First-principles data

optB86b-vdW predicts that Pt substituting for Ni (next to 12 Ni) in Ni7Zn in Fm-3m (1 in 28) has an average DOS within approximately ±0.4 eV of the Fermi level of 1.298 states/eV per atom, a spin polarization near the Fermi level of -43.16 % and a maximum local spin moment of 0.510 μ_B.
PBEsol gives Al substituting for Ni in NiMn2Te4 in I41/amd (1 in 4) an average DOS within approximately ±0.4 eV of the Fermi level of 0.714 states/eV per atom, a spin polarization near the Fermi level of -8.71 %, a net spin magnetisation per cell of 23.41 μ_B and a maximum local spin moment of 3.153 μ_B.